First-principles data

Within DFT-r2SCAN, Ti$_{3}$Pd$_{12}$Cd (space group P4/mmm) is found to have a total magnetic moment per atom of 0.0 μB per atom.